## ScAl (space group Pm-3m, no. 221), solute Zr atoms, chemical potentials bounded by the elemental phases or spontaneous vacancy formation, competing compounds not considered
RPBE on r2SCAN geometries results
remark: the same calculation in r2SCAN missed its lab check; this route is in doubt
equilibrium Ea for Sc-vacancy-assisted diffusion from the ground-state site, Sc-rich: 2.88 eV
activation energy for Sc-vacancy-mediated diffusion at equilibrium under Al-rich conditions, referenced to the most stable site: 1.48 eV